RPBE gives Cu diffusion in the Σ9 symmetric tilt grain boundary of fcc Ir with (221) boundary plane and [1-10] tilt axis (remark: the same calculation in r2SCAN missed its lab check) a migration barrier of the Cu_Ir–V_Ir complex in the [1-10] direction of 1.34 eV, a migration barrier of the Cu_Ir–V_Ir complex in the [11-4] direction of 1.52 eV, an E_m(Cu_i) along [1-10], interstitial or interstitialcy of 1.09 eV and an E_m(Cu_i) along [11-4], interstitial or interstitialcy of 2.84 eV.